DFT results

formula	symmetry	system	functional	defect formation enthalpy ΔH$_{f}$ [eV]
tetragonal SrAuP	I$\bar{4}$m2, tetragonal	neutral O in an interstitial position, 30-atom cell, from the pure elements	r²SCAN	-2.82